ZnAg (P3̄m1); r2SCAN; basal-plane ρλ 9.827 10⁻¹⁶ Ω m²; ρ_0λ along c 8.981 10⁻¹⁶ Ω m²
PtCdAgZn (P4mm); PBEsol; basal-plane ρλ 10.91 10⁻¹⁶ Ω m²; ρ_0λ along c 10.22 10⁻¹⁶ Ω m²; Poisson's ratio (Hill) 0.378; longitudinal sound speed in the polycrystalline material 3.556 km/s; transverse sound velocity v_t of the polycrystalline aggregate 1.576 km/s; Debye temperature from elastic constants 208.9 K
fcc Ag, -1.5% (111) biaxial strain; PBEsol; basal-plane ρλ 8.245 10⁻¹⁶ Ω m²; ρ_0λ along c 8.405 10⁻¹⁶ Ω m²; average in-plane stress (σ_xx + σ_yy)/2 (tensile > 0) -3.582 GPa
Au3In (P4/mmm); r2SCAN; basal-plane ρλ 8.726 10⁻¹⁶ Ω m²; ρ_0λ along c 9.470 10⁻¹⁶ Ω m²